Computed values

Q: What does r2SCAN ΔSCF on r2SCAN+rVV10 geometries give for a C atom (in a molecule with no bond to the surface; bonded to 2 H, C and Si) of intact adsorbed Si(nPr)(OMe)3 on (101) face of alpha-cristobalite SiO2 carrying 4.9 hydroxyls per square nanometre as single silanols (θ = 0.61 nm⁻²) (remark: its lab check passed, but had no case like this)?
A: The core-level C 1s binding energy (from the vacuum level of the adsorbate-free surface, calibrated to one measured line) is 290.55 eV.

Task: estimate the PBEsol ΔSCF on r2SCAN+rVV10 geometries result for a C atom (in C16H41HfN4; bonded to 3 H and C; one of 8 alike) of reacted Hf(NEt2)4 (turned into C16H41HfN4 (with H from the slab, on O)) on hydroxylated m-HfO2(-111) slab with 2.3 singly coordinated and 2.3 bridge-bonded OH groups per nm² of surface (θ = 0.57 nm⁻²) (remark: its lab check passed, but had no case like this; other products may be lower).
Answer: core-level C 1s binding energy (from the vacuum level of the adsorbate-free surface, calibrated to one measured line) 289.32 eV

Task: estimate the HSE06 ΔSCF on r2SCAN+rVV10 geometries result for a C atom (bonded to 3 H and Ga; one of 3 alike) of intact adsorbed GaMe3 on β-Si3N4(0001) slab terminated by 6.0 OH and 6.0 NH per square nanometer of surface (θ = 0.67 nm⁻²) (remark: its lab check passed, but had no case like this; the surface is metastable, as it has a lower form).
Answer: core-level C 1s binding energy (from the vacuum level of the adsorbate-free surface, calibrated to one measured line) 288.81 eV

Task: estimate the HSE06 ΔSCF on r2SCAN+rVV10 geometries result for a C atom (bonded to 2 H, N and C; 3.3 Å above the adsorbate-free surface's top heavy atom; one of 2 alike) of intact adsorbed Ta(NtBu)(NEt2)3 on bare α-Al2O3(0001) (coverage 0.73 per nm²) (remark: its lab check passed, but had no case like this; partly dissociated, with a bond stretched by over 18%).
Answer: core-level C 1s binding energy (from the vacuum level of the adsorbate-free surface, calibrated to one measured line) 290.79 eV

Task: estimate the PBEsol ΔSCF on r2SCAN+rVV10 geometries result for a C atom (bonded to 3 H and Ga; C-Ga 2.00 Å; one of 2 alike) of intact adsorbed GaMe3 on hydroxylated (-111) face of monoclinic-phase ZrO2 bearing 4.5 bridging OH groups per square nanometer (θ = 0.75 nm⁻²) (remark: its lab check passed, but had no case like this; a bond of the surface opens).
Answer: core-level C 1s binding energy (from the vacuum level of the adsorbate-free surface, calibrated to one measured line) 287.90 eV

Task: estimate the r2SCAN ΔSCF on r2SCAN+rVV10 geometries result for a C atom (in a molecule with no bond to the surface; bonded to 3 H and C) of intact adsorbed HexSH on Ru(0001), with a full layer of H in fcc hollows (coverage 0.99 per nm²) (remark: its lab check passed, but had no case like this; the hole is probably overscreened in this small cell).
Answer: core-level C 1s binding energy (from the Fermi level, calibrated to one measured line) 284.19 eV

Q: What does HSE06 ΔSCF on r2SCAN+rVV10 geometries give for a C atom (in C6H16NSi; bonded to H, N and 2 C; one of 2 alike) of reacted SiH3(NiPr2) (split into C6H16FNSi (with F from the slab, with no bond to the surface) and H (on Si)) on Si(100)-(2×1) with the dangling bond of every dimer atom saturated by one F (θ = 0.85 nm⁻²) (remark: its lab check passed, but had no case like this; other products may be lower)?
A: The core-level C 1s binding energy (from the vacuum level of the adsorbate-free surface, calibrated to one measured line) is 291.38 eV.